Simulation summary

Ti3CrGe4 (R-3m) by DFT-PBEsol → volume per atom 15.8 Å^3/atom
PtZn8 (I4/mmm) by DFT-HSE06 → volume per atom 14.5 Å^3/atom
C3Si3N8 (P-6) by PET-OMAD-S (machine-learned potential) → volume per atom 8.2 Å^3/atom
Cd5ZnS2Te4 (Cm) by DFT-PBEsol → volume per atom 29.7 Å^3/atom